Simulation summary

According to PBE, tetragonal zirconium titanium selenide ZrTiSe<sub>4</sub> (space group P-4m2, no. 115) (at 0.5 GPa) (remark: doubtful: so small a gap may close between the k-points) has a calculated bandgap of 0.0 eV.